DFT results

ScSn$_{2}$Y (Pmc2$_{1}$)
functional: r²SCAN
states at the Fermi level: 0.47 per eV per atom

Au$_{2}$F$_{8}$Sr (I-4)
functional: r²SCAN + SOC
valence spin splitting: 14 meV
valence spin splitting coefficient α: 0.05 eV Å
conduction spin splitting: 0.00 meV

Ca6AsN2Br3 (C2/m)
functional: r²SCAN
field gradient Vzz (As): 2.83 ×10²¹ V/m²
field gradient's asymmetry (As): 0.04
quadrupole coupling size (As): 21.3 MHz
highest NQR line (As): 10.6 MHz
field gradient Vzz (N): 1.04 ×10²¹ V/m²
field gradient's asymmetry (N): 0.03

H$_{6}$IrY (R-3m)
functional: HSE
theoretical least direct gap: 3.79 eV
theoretical band gap with spin-orbit coupling: 2.59 eV
theoretical least direct gap with spin-orbit coupling: 3.42 eV